Relaxed structures from a DFT study of C on Si's site near the interface of nitrided SiO2 on the polar faces of 4H-SiC

They can include metastable forms and reference structures, such as a clean host or a free molecule. Learned potentials proposed many of the starting structures, and made any amorphous part.

A periodic cell (C84H3N13O62Si121, charge +2), relaxed in HSE06:
283
Lattice="11.0972 0 0 -0.4268 11.089 0 -0.4669 -0.38 26.8402" pbc="T T T"
C 2.018 2.022 0.719
C 3.274 7.255 0.702
C 0.193 7.9 0.71
C 10.072 2.867 0.756
C 6.324 6.459 0.777
C 1.192 5.013 0.876
N 5.396 9.495 0.932
N 10.539 10.915 0.927
N 4.995 1.328 0.959
N 7.072 3.537 1.002
N 4.176 4.237 0.996
N 9.232 5.758 1.033
N 8.356 8.713 0.952
N 2.447 10.202 0.966
C 7.963 0.56 1.067
Si 5.005 7.783 1.333
Si 10.034 9.228 1.349
Si 1.582 0.278 1.383
Si 9.765 1.066 1.366
Si 6.624 1.87 1.44
Si 3.742 2.551 1.397
Si 0.749 3.285 1.429
Si 2.928 5.474 1.44
Si 8.03 7 1.448
Si 1.982 8.504 1.368
Si 7.069 9.852 1.389
Si 4.129 10.702 1.413
Si 8.747 4.08 1.462
Si 5.818 4.727 1.465
Si -0.178 6.202 1.496
C 4.979 7.722 3.235
C 10.115 9.195 3.243
C 1.571 0.339 3.265
C 9.672 1.09 3.275
C 6.693 1.811 3.325
C 3.697 2.55 3.28
C 0.723 3.292 3.29
C 8.82 4.034 3.317
C 5.841 4.784 3.324
C 2.867 5.526 3.304
C -0.134 6.246 3.338
C 7.967 7.002 3.312
C 1.981 8.457 3.253
C 7.117 9.974 3.295
C 4.132 10.689 3.285
Si 6.251 0.094 3.943
Si 3.276 0.83 3.923
Si 0.312 1.571 3.916
Si 8.396 2.317 3.939
Si 5.396 3.063 3.942
Si 2.436 3.794 3.926
Si 10.534 4.522 3.945
Si 4.564 6.016 3.936
Si 1.578 6.747 3.933
Si 9.679 7.492 3.939
Si 6.678 8.215 3.919
Si 3.696 8.96 3.901
Si 0.716 9.698 3.903
Si 8.84 10.435 3.902
Si 7.543 5.277 3.953
C 6.264 0.103 5.822
C 3.28 0.841 5.805
C 0.293 1.576 5.795
C 8.403 2.317 5.815
C 5.42 3.062 5.817
C 2.434 3.802 5.803
C 10.539 4.535 5.814
C 7.548 5.287 5.822
C 4.569 6.028 5.811
C 1.579 6.758 5.812
C 9.68 7.504 5.813
C 6.684 8.243 5.805
C 3.701 8.97 5.795
C 0.72 9.704 5.79
C 8.831 10.447 5.79
Si 1.575 0.336 6.42
Si 9.686 1.079 6.423
Si 6.695 1.83 6.448
Si 3.711 2.569 6.432
Si 0.727 3.309 6.428
Si 8.827 4.055 6.432
Si 5.842 4.795 6.448
Si 2.865 5.531 6.434
Si -0.134 6.272 6.43
Si 7.976 7.012 6.445
Si 4.978 7.749 6.446
Si 1.998 8.48 6.444
Si 10.115 9.222 6.438
Si 7.12 9.963 6.439
Si 4.125 10.695 6.443
C 1.578 0.343 8.289
C 9.685 1.082 8.289
C 6.699 1.841 8.322
C 3.725 2.583 8.3
C 0.731 3.315 8.299
C 8.823 4.068 8.292
C 5.842 4.801 8.324
C 2.872 5.539 8.303
C -0.139 6.286 8.296
C 7.976 7.022 8.325
C 4.985 7.755 8.324
C 1.999 8.489 8.332
C 10.115 9.237 8.319
C 7.121 9.972 8.317
C 4.13 10.705 8.325
Si 7.981 0.609 8.949
Si 2.028 2.058 8.901
Si 10.089 2.819 8.879
Si 1.159 5.077 8.903
Si 9.265 5.785 8.948
Si -0.119 -0.127 8.95
Si 4.989 1.347 8.954
Si 7.127 3.575 8.95
Si 4.138 4.308 8.964
Si 6.267 6.527 8.96
Si 3.28 7.257 8.973
Si 0.288 7.998 8.967
Si 8.409 8.751 8.955
Si 5.412 9.475 8.962
Si 2.422 10.213 8.972
C 10.083 2.826 10.72
C -0.109 -0.108 10.844
C 7.985 0.624 10.834
C 4.987 1.357 10.838
C 2.042 2.057 10.755
C 7.136 3.589 10.833
C 1.162 5.098 10.757
C 9.269 5.793 10.84
C 6.273 6.537 10.845
C 8.412 8.769 10.838
C 4.144 4.319 10.862
C 3.275 7.259 10.87
C 0.277 8.004 10.865
C 5.409 9.475 10.851
C 2.418 10.218 10.873
Si 0.73 3.325 11.152
Si 9.709 1.135 11.437
Si 6.696 1.865 11.441
Si 8.864 4.058 11.443
Si 7.988 7.04 11.445
Si 1.588 0.387 11.515
Si 3.701 2.593 11.471
Si 5.864 4.816 11.482
Si 2.841 5.531 11.502
Si -0.124 6.266 11.501
Si 4.983 7.745 11.498
Si 1.98 8.485 11.497
Si 10.118 9.27 11.48
Si 7.115 9.991 11.458
Si 4.135 10.719 11.469
C 0.734 3.328 12.873
C 9.73 1.169 13.323
C 6.683 1.887 13.302
C 8.001 7.062 13.305
C 7.108 10.009 13.336
C 3.689 2.615 13.374
C 8.904 4.054 13.353
C 5.909 4.838 13.385
C 2.824 5.502 13.434
C 4.968 7.727 13.409
C 1.964 8.484 13.377
C 10.116 9.31 13.379
C 4.135 10.713 13.354
C 1.594 0.419 13.497
C -0.13 6.251 13.45
Si 6.255 0.164 13.937
Si 0.357 1.84 13.895
Si 8.41 2.361 13.904
Si 2.21 3.736 13.891
Si -0.374 4.381 13.901
Si 7.667 5.335 13.926
Si 3.682 8.984 13.928
Si 8.809 10.55 13.924
Si 3.339 0.894 14.012
Si 5.426 3.138 13.98
Si 4.557 5.972 14.042
Si 9.679 7.588 13.963
Si 6.698 8.266 13.969
Si 1.565 6.734 14.088
Si 0.717 9.748 14.071
C 0.73 3.299 15.185
H 6.707 8.265 15.449
O 8.407 2.197 15.538
O 7.962 5.467 15.539
O 3.482 8.952 15.548
O 3.663 0.992 15.632
O 8.571 10.729 15.556
N 6.313 0.427 15.678
N 5.4 3.136 15.739
O 4.585 5.721 15.681
N 9.507 7.8 15.675
N 0.732 9.447 15.819
N 1.626 6.81 15.864
Si 7.946 0.756 16.138
Si 5.083 1.499 16.277
H 0.712 3.272 16.273
Si 2.126 8.452 16.282
Si 8.986 6.345 16.432
Si 5.043 4.541 16.707
O 10.353 5.471 16.718
Si -0.624 8.807 16.707
Si 0.605 6.287 17.178
O 7.993 0.855 17.709
O 6.127 5.218 17.726
O 8.211 6.814 17.744
O 0.032 7.716 17.726
O 3.923 3.999 17.784
O 2.597 8.446 17.808
O 4.94 1.581 17.897
O 9.788 9.725 17.866
Si 6.86 6.417 18.515
O 1.157 5.708 18.615
Si 3.994 2.658 18.682
O 5.935 7.734 18.703
O 0.268 0.743 18.798
O 2.513 2.053 18.829
Si 7.633 0.419 19.189
Si 10.027 10.559 19.22
Si 2.461 8.921 19.322
O 6.055 10.379 19.281
O 2.049 10.485 19.303
Si 1.736 0.825 19.471
Si 5.517 8.908 19.728
O 9.019 -0.124 19.801
O 7.329 1.804 19.963
O 7.416 5.96 19.96
Si 0.682 6.464 20.003
O 3.932 8.88 19.984
O 10.139 6.331 20.114
O 1.424 7.924 20.083
O 4.549 2.896 20.181
O 8.909 3.962 20.628
O -0.341 9.963 20.595
Si 8.81 5.596 20.687
O 1.513 1.01 21.084
Si 7.903 2.796 21.093
O 6.174 8.586 21.17
O 1.18 5.745 21.376
Si 5.127 2.675 21.65
Si 0.791 -0.26 21.792
O 6.569 3.409 21.797
O 5.448 1.098 21.998
O 8.713 1.878 22.177
O 8.605 6.02 22.23
O 7.916 10.282 22.154
Si 6.759 9.217 22.501
Si 9.134 0.439 22.719
O 1.48 10.121 22.739
O -0.397 0.226 22.793
O 4.071 3.096 22.785
Si 1.319 5.815 22.969
Si 5.445 0.379 23.421
O 1.888 4.389 23.443
O 7.367 8.08 23.409
O 5.659 10.021 23.382
Si 7.759 6.53 23.481
O 2.352 6.954 23.459
O 6.426 5.642 23.701
O -0.056 6.106 23.763
O 3.981 0.304 24.025
Si 3.207 3.685 24.008
Si 2.224 10.449 24.145
O 8.527 0.527 24.319
O 6.465 1.397 24.443
C 7.73 1.492 24.614
O 4.627 7.311 24.667
O 4.193 4.696 24.787
Si 5.312 5.852 24.84
O 8.659 6.492 24.806
Si 3.036 7.548 24.783
O 2.698 9.108 24.868
O 1.643 0.164 25.104
O 2.626 2.593 25.057
O 8.221 2.551 25.119
Si 10.154 6.046 25.101
O -0.05 2.103 25.2
O 10.01 4.451 25.476
Si 1.462 1.657 25.682
Si 9.795 2.907 25.81
O 2.552 6.765 26.128
O 6.108 5.847 26.238
O -0.298 7.123 26.155
H 0.779 4.662 26.628

A periodic cell (C84H3N13O62Si121, charge +1, net moment 1 μB), relaxed in HSE06:
283
Lattice="11.0972 0 0 -0.4268 11.089 0 -0.4669 -0.38 26.8402" pbc="T T T"
C 7.827 0.638 0.542
C 10.063 2.824 0.609
C 2.041 2.014 0.73
C 6.314 6.468 0.748
C 3.249 7.224 0.706
C 0.17 7.867 0.684
Si 7.053 9.819 0.654
C 1.158 4.997 0.841
N 4.956 1.311 0.944
N 7.048 3.543 0.938
N 8.341 8.692 0.923
N 5.363 9.467 0.912
N 10.501 10.893 0.859
N 4.153 4.223 0.988
N 9.215 5.755 0.999
N 2.424 10.18 0.952
Si 9.684 1.056 1.221
Si 1.558 0.267 1.341
Si 4.983 7.759 1.331
Si 10.029 9.217 1.311
Si 6.605 1.866 1.376
Si 3.729 2.537 1.413
Si 0.713 3.259 1.358
Si 8.747 4.052 1.357
Si 5.803 4.72 1.42
Si 2.895 5.449 1.427
Si 8.011 6.978 1.443
Si 1.958 8.481 1.35
Si 4.099 10.696 1.403
Si -0.199 6.183 1.474
C 9.628 1.065 3.143
C 1.541 0.32 3.23
C 6.671 1.797 3.244
C 0.693 3.268 3.238
C 8.808 4.008 3.244
C 4.956 7.701 3.224
C 1.962 8.437 3.238
C 10.1 9.175 3.206
C 3.685 2.535 3.282
C 5.829 4.771 3.288
C 2.841 5.501 3.29
C -0.153 6.226 3.318
C 7.955 6.984 3.296
C 4.106 10.669 3.268
C 7.09 9.933 3.438
Si 0.256 1.546 3.849
Si 8.831 10.429 3.847
Si 6.224 0.094 3.906
Si 3.247 0.814 3.901
Si 8.377 2.29 3.869
Si 5.395 3.041 3.91
Si 2.405 3.769 3.901
Si 10.511 4.496 3.903
Si 7.537 5.25 3.91
Si 4.545 5.991 3.913
Si 1.557 6.727 3.915
Si 9.664 7.476 3.917
Si 6.659 8.189 3.906
Si 3.677 8.941 3.887
Si 0.697 9.682 3.876
C 0.27 1.56 5.747
C 6.245 0.097 5.8
C 3.262 0.826 5.785
C 8.39 2.301 5.763
C 5.41 3.05 5.788
C 2.414 3.786 5.782
C 10.523 4.519 5.782
C 7.539 5.268 5.789
C 4.554 6.01 5.793
C 1.564 6.744 5.797
C 9.666 7.492 5.794
C 6.669 8.216 5.801
C 3.689 8.955 5.783
C 0.706 9.691 5.767
C 8.822 10.437 5.755
Si 1.554 0.328 6.391
Si 9.669 1.069 6.388
Si 6.686 1.821 6.418
Si 3.701 2.558 6.406
Si 0.708 3.289 6.397
Si 8.814 4.034 6.399
Si 5.832 4.779 6.423
Si 2.85 5.514 6.415
Si -0.15 6.256 6.406
Si 7.962 6.993 6.426
Si 4.966 7.73 6.434
Si 1.985 8.468 6.427
Si 10.101 9.213 6.414
Si 7.107 9.951 6.406
Si 4.112 10.685 6.424
C 1.569 0.336 8.269
C 9.676 1.075 8.262
C 6.694 1.835 8.301
C 3.719 2.576 8.281
C 0.722 3.305 8.276
C 8.815 4.058 8.268
C 5.836 4.793 8.307
C 2.864 5.53 8.29
C -0.146 6.276 8.279
C 7.97 7.01 8.312
C 4.976 7.744 8.316
C 1.991 8.48 8.319
C 10.107 9.229 8.301
C 7.114 9.963 8.296
C 4.123 10.697 8.312
Si 7.974 0.602 8.927
Si 4.984 1.341 8.936
Si 2.022 2.051 8.882
Si 10.082 2.811 8.857
Si 7.12 3.567 8.933
Si 4.132 4.301 8.949
Si 1.152 5.067 8.886
Si 9.259 5.776 8.931
Si 6.261 6.518 8.95
Si 8.401 8.744 8.937
Si 5.407 9.467 8.947
Si -0.554 10.956 8.928
Si 3.272 7.249 8.962
Si 0.28 7.991 8.951
Si 2.415 10.208 8.956
C 2.044 2.055 10.742
C 10.084 2.825 10.702
C 1.163 5.097 10.745
C -0.109 -0.111 10.827
C 7.983 0.622 10.819
C 4.987 1.355 10.827
C 7.135 3.588 10.822
C 9.272 5.791 10.828
C 6.274 6.534 10.842
C 8.413 8.768 10.828
C 5.41 9.471 10.844
C 4.144 4.319 10.857
C 3.274 7.257 10.866
C 0.277 8.002 10.856
C 2.419 10.216 10.864
Si 0.73 3.323 11.139
Si 9.709 1.133 11.417
Si 6.694 1.865 11.432
Si 8.865 4.058 11.427
Si 7.992 7.04 11.439
Si 7.117 9.99 11.448
Si 1.589 0.386 11.502
Si 3.704 2.592 11.464
Si 5.866 4.814 11.483
Si 2.841 5.53 11.498
Si -0.121 6.266 11.494
Si 4.983 7.74 11.497
Si 1.981 8.485 11.493
Si 10.12 9.27 11.47
Si 4.139 10.717 11.462
C 0.741 3.332 12.862
C 9.735 1.173 13.304
C 6.686 1.893 13.299
C 8.911 4.061 13.336
C 8.013 7.068 13.304
C 7.117 10.013 13.332
C 3.697 2.621 13.375
C 5.918 4.842 13.397
C 2.828 5.506 13.441
C 4.972 7.724 13.417
C 1.971 8.49 13.378
C 10.128 9.318 13.375
C 4.148 10.716 13.352
C 1.602 0.424 13.491
C -0.12 6.258 13.454
Si 6.27 0.17 13.943
Si 0.362 1.844 13.882
Si 8.418 2.369 13.88
Si 2.213 3.738 13.886
Si -0.368 4.385 13.89
Si 7.683 5.342 13.928
Si 3.689 8.989 13.933
Si 8.819 10.557 13.916
Si 3.351 0.898 14.007
Si 5.434 3.145 14
Si 9.693 7.6 13.969
Si 6.706 8.27 13.966
Si 4.559 5.966 14.065
Si 1.576 6.746 14.104
Si 0.728 9.756 14.077
C 0.727 3.301 15.177
H 6.722 8.27 15.446
O 8.429 2.225 15.512
O 8.002 5.477 15.54
O 3.686 0.993 15.624
O 3.491 8.966 15.553
O 8.596 10.751 15.55
N 6.349 0.444 15.688
O 4.567 5.691 15.708
N 9.54 7.822 15.685
N 5.407 3.147 15.772
N 0.75 9.473 15.832
N 1.65 6.837 15.887
Si 7.985 0.791 16.138
Si 5.099 1.497 16.287
H 0.704 3.274 16.264
Si 2.147 8.483 16.321
Si 9.013 6.366 16.438
Si -0.606 8.842 16.735
Si 5.065 4.549 16.772
O 10.379 5.501 16.752
Si 0.631 6.318 17.209
O 8.114 0.953 17.704
O 8.236 6.857 17.738
O 0.08 7.759 17.744
O 6.123 5.339 17.75
O 2.65 8.506 17.845
O 4.95 1.531 17.899
O 4.042 3.96 17.928
O 9.809 9.745 17.911
Si 6.873 6.544 18.526
O 1.189 5.74 18.644
O 5.995 7.891 18.708
Si 4.056 2.574 18.776
O 0.254 0.745 18.888
O 2.54 2.037 18.899
O 5.984 10.566 19.092
Si 7.652 0.509 19.16
Si 9.987 10.566 19.295
Si 2.548 8.953 19.381
O 2.055 10.49 19.387
Si 1.733 0.826 19.556
Si 5.616 9.107 19.709
O 8.938 -0.188 19.838
O 7.387 1.873 19.971
O 7.43 6.176 19.994
Si 0.739 6.491 20.048
O 4.037 8.959 20.04
O 10.191 6.46 20.122
O 1.537 7.921 20.136
O 4.644 2.61 20.284
O 8.894 4.113 20.404
Si 8.84 5.722 20.644
O -0.421 10.006 20.701
Si 7.979 2.942 21.029
O 6.532 9.077 21.046
O 1.501 1.023 21.159
O 1.184 5.709 21.409
O 6.631 3.533 21.733
Si 5.262 2.666 21.769
Si 0.685 -0.181 21.891
O 8.924 2.194 22.087
O 8.659 6.01 22.22
O 5.717 1.244 22.46
Si 6.915 9.523 22.538
O 4.136 3.21 22.76
O 1.33 10.092 22.803
O 8.191 -0.215 22.87
O -0.403 0.434 22.91
Si 1.324 5.746 23.011
Si 9.214 1.018 23.127
O 7.687 8.293 23.176
O 5.498 9.834 23.267
Si 7.834 6.712 23.393
O 1.951 4.353 23.518
O 2.334 6.918 23.478
O 6.406 5.981 23.61
Si 5.452 0.212 23.652
O -0.059 5.979 23.8
O 3.907 0.177 23.999
Si 3.328 3.726 24.042
Si 2.115 10.412 24.178
O 9.065 1.717 24.616
O 4.296 4.799 24.757
Si 5.345 6.018 24.812
O 8.661 6.608 24.76
O 4.562 7.434 24.756
Si 2.955 7.538 24.82
O 2.494 9.062 24.941
O 1.635 0.235 25.137
O 6.35 0.709 25.099
O 2.932 2.571 25.112
Si 10.074 5.95 25.091
O 0.335 2.493 25.22
O 9.728 4.363 25.364
Si 9.886 2.76 25.59
Si 1.664 1.743 25.708
O 6.613 9.79 25.758
C 6.943 -0.034 25.962
O 2.514 6.695 26.139
O 6.161 5.963 26.202
O -0.325 7.014 26.152
H 0.736 4.657 26.592

A periodic cell (C84H3N13O62Si121, charge +1, net moment 1 μB), relaxed in HSE06:
283
Lattice="11.0972 0 0 -0.4268 11.089 0 -0.4669 -0.38 26.8402" pbc="T T T"
C 2.016 2.024 0.724
C 3.28 7.259 0.712
C 0.196 7.904 0.717
C 10.074 2.872 0.764
C 6.323 6.468 0.785
C 7.958 0.571 0.933
C 1.194 5.015 0.882
N 5.393 9.503 0.932
N 10.536 10.917 0.923
N 4.99 1.329 0.953
N 7.077 3.546 0.995
N 4.178 4.239 0.997
N 9.233 5.768 1.033
N 8.358 8.722 0.951
N 2.442 10.204 0.966
Si 5.011 7.8 1.342
Si 10.03 9.236 1.344
Si 1.569 0.277 1.385
Si 9.725 1.06 1.361
Si 6.651 1.849 1.42
Si 3.749 2.547 1.399
Si 0.743 3.286 1.435
Si 2.932 5.475 1.444
Si 1.982 8.508 1.371
Si 7.077 9.899 1.394
Si 4.13 10.706 1.409
Si 8.745 4.085 1.459
Si 5.826 4.726 1.465
Si -0.178 6.206 1.5
Si 8.032 7.018 1.451
C 4.98 7.725 3.243
C 10.115 9.197 3.244
C 1.569 0.341 3.269
C 9.683 1.093 3.259
C 6.687 1.817 3.301
C 3.698 2.551 3.284
C 0.722 3.291 3.296
C 8.819 4.037 3.317
C 5.842 4.784 3.326
C 2.868 5.526 3.308
C -0.133 6.247 3.342
C 7.966 7.004 3.317
C 1.982 8.458 3.257
C 7.11 9.955 3.285
C 4.13 10.691 3.286
Si 6.26 0.094 3.929
Si 3.276 0.83 3.92
Si 0.294 1.565 3.916
Si 8.394 2.308 3.924
Si 5.408 3.053 3.937
Si 2.436 3.792 3.925
Si 10.532 4.52 3.943
Si 4.568 6.018 3.934
Si 1.579 6.748 3.932
Si 9.677 7.496 3.938
Si 6.683 8.233 3.925
Si 3.698 8.963 3.9
Si 0.713 9.7 3.901
Si 8.829 10.44 3.892
Si 7.544 5.279 3.95
C 6.264 0.103 5.816
C 3.281 0.841 5.807
C 0.295 1.576 5.799
C 8.403 2.316 5.808
C 5.419 3.062 5.815
C 2.434 3.802 5.806
C 10.539 4.534 5.816
C 7.548 5.286 5.823
C 4.569 6.027 5.814
C 1.578 6.758 5.815
C 9.678 7.503 5.815
C 6.684 8.238 5.813
C 3.702 8.97 5.798
C 0.719 9.705 5.792
C 8.83 10.446 5.785
Si 1.574 0.339 6.418
Si 9.684 1.078 6.415
Si 6.696 1.828 6.439
Si 3.715 2.57 6.428
Si 0.727 3.304 6.425
Si 8.825 4.05 6.425
Si 5.841 4.791 6.443
Si 2.865 5.53 6.431
Si -0.136 6.271 6.426
Si 7.972 7.011 6.444
Si 4.982 7.747 6.445
Si 1.999 8.481 6.441
Si 10.111 9.225 6.433
Si 7.12 9.963 6.432
Si 4.13 10.697 6.437
C 1.579 0.341 8.292
C 9.685 1.081 8.287
C 6.7 1.84 8.32
C 3.725 2.582 8.301
C 0.731 3.314 8.301
C 8.823 4.066 8.291
C 5.842 4.799 8.325
C 2.872 5.538 8.305
C -0.138 6.284 8.298
C 7.977 7.019 8.328
C 4.984 7.753 8.328
C 1.999 8.487 8.334
C 10.115 9.236 8.32
C 7.121 9.97 8.317
C 4.131 10.704 8.326
Si -0.12 -0.128 8.945
Si 7.981 0.608 8.943
Si 4.99 1.346 8.949
Si 2.029 2.056 8.898
Si 10.089 2.817 8.875
Si 7.127 3.572 8.945
Si 1.159 5.075 8.9
Si 9.264 5.783 8.945
Si 4.138 4.306 8.959
Si 6.267 6.526 8.957
Si 3.28 7.256 8.969
Si 0.287 7.998 8.963
Si 8.408 8.75 8.951
Si 5.413 9.474 8.957
Si 2.423 10.213 8.967
C 10.084 2.824 10.719
C -0.109 -0.11 10.844
C 7.986 0.622 10.834
C 4.988 1.355 10.838
C 2.043 2.054 10.755
C 7.137 3.587 10.833
C 1.163 5.096 10.758
C 9.271 5.79 10.841
C 6.274 6.535 10.846
C 8.413 8.767 10.839
C 4.144 4.317 10.863
C 3.276 7.257 10.871
C 0.278 8.002 10.866
C 5.41 9.473 10.851
C 2.419 10.216 10.874
Si 0.731 3.323 11.149
Si 9.709 1.132 11.432
Si 6.697 1.863 11.437
Si 8.865 4.055 11.439
Si 7.99 7.038 11.441
Si 1.589 0.384 11.51
Si 3.702 2.59 11.467
Si 5.865 4.813 11.478
Si 2.842 5.529 11.498
Si -0.123 6.264 11.496
Si 4.984 7.743 11.494
Si 1.981 8.483 11.493
Si 10.119 9.268 11.475
Si 7.116 9.989 11.453
Si 4.136 10.716 11.465
C 0.736 3.325 12.872
C 9.73 1.167 13.323
C 6.684 1.884 13.302
C 8.002 7.059 13.305
C 7.109 10.007 13.336
C 3.69 2.613 13.374
C 8.905 4.051 13.353
C 5.91 4.835 13.386
C 2.825 5.499 13.435
C 4.969 7.724 13.41
C 1.965 8.481 13.378
C 10.117 9.308 13.38
C 4.136 10.711 13.354
C 1.595 0.417 13.498
C -0.129 6.248 13.45
Si 6.255 0.162 13.934
Si 0.358 1.838 13.893
Si 8.411 2.358 13.9
Si 2.211 3.733 13.888
Si -0.373 4.378 13.897
Si 7.669 5.333 13.923
Si 3.683 8.982 13.926
Si 8.81 10.548 13.921
Si 3.34 0.891 14.009
Si 5.427 3.135 13.977
Si 4.558 5.97 14.039
Si 9.68 7.585 13.959
Si 6.7 8.264 13.966
Si 1.566 6.731 14.085
Si 0.718 9.746 14.067
C 0.73 3.298 15.185
H 6.71 8.263 15.446
O 8.407 2.195 15.537
O 7.963 5.464 15.54
O 3.484 8.947 15.548
O 3.663 0.99 15.632
O 8.572 10.728 15.556
N 6.313 0.424 15.677
N 5.4 3.133 15.74
O 4.586 5.718 15.682
N 9.51 7.797 15.675
N 0.733 9.446 15.819
N 1.626 6.808 15.866
Si 7.945 0.754 16.135
Si 5.083 1.496 16.274
H 0.712 3.27 16.273
Si 2.127 8.45 16.279
Si 8.985 6.344 16.43
Si 5.044 4.537 16.706
O 10.351 5.47 16.726
Si -0.622 8.805 16.703
Si 0.604 6.286 17.179
O 7.991 0.856 17.707
O 6.127 5.217 17.727
O 8.209 6.816 17.741
O 0.031 7.715 17.727
O 3.928 3.995 17.789
O 2.595 8.449 17.807
O 4.939 1.576 17.896
O 9.791 9.724 17.863
Si 6.859 6.418 18.513
O 1.156 5.709 18.619
Si 3.997 2.652 18.684
O 5.934 7.734 18.703
O 0.268 0.743 18.795
O 2.513 2.052 18.831
Si 7.634 0.418 19.186
Si 10.028 10.556 19.218
Si 2.459 8.922 19.321
O 6.053 10.38 19.277
O 2.05 10.487 19.305
Si 1.734 0.826 19.473
Si 5.516 8.909 19.729
O 9.018 -0.131 19.794
O 7.333 1.801 19.965
O 7.416 5.962 19.959
Si 0.68 6.464 20.007
O 3.93 8.881 19.981
O 10.136 6.332 20.112
O 1.423 7.926 20.081
O 4.553 2.883 20.183
O 8.906 3.962 20.621
O -0.339 9.963 20.592
Si 8.808 5.596 20.689
O 1.504 1.013 21.084
Si 7.904 2.795 21.095
O 6.172 8.59 21.169
O 1.175 5.75 21.38
Si 5.127 2.67 21.658
Si 0.788 -0.26 21.795
O 6.568 3.409 21.793
O 5.457 1.096 22.009
O 7.901 10.298 22.145
O 8.72 1.884 22.176
O 8.603 6.015 22.231
Si 6.757 9.222 22.503
Si 9.128 0.443 22.73
O 1.482 10.126 22.736
O -0.404 0.219 22.791
O 4.067 3.095 22.783
Si 1.314 5.818 22.978
Si 5.449 0.379 23.437
O 1.892 4.392 23.437
O 7.384 8.085 23.395
O 5.654 10.016 23.384
Si 7.763 6.532 23.486
O 2.34 6.962 23.463
O 6.427 5.649 23.7
O -0.064 6.102 23.764
O 3.978 0.308 24.022
Si 3.206 3.686 24.013
Si 2.222 10.455 24.149
O 8.525 0.522 24.32
O 6.464 1.391 24.453
C 7.73 1.487 24.63
O 4.624 7.314 24.637
O 4.197 4.698 24.779
Si 5.311 5.86 24.842
O 8.662 6.498 24.806
Si 3.036 7.552 24.787
O 2.696 9.112 24.863
O 1.636 0.172 25.096
O 8.221 2.545 25.125
O 2.621 2.594 25.055
Si 10.154 6.045 25.113
O -0.052 2.108 25.2
O 10.005 4.449 25.469
Si 1.457 1.661 25.694
Si 9.796 2.908 25.828
O 2.568 6.769 26.13
O 6.099 5.868 26.238
O -0.291 7.121 26.156
H 0.78 4.662 26.634
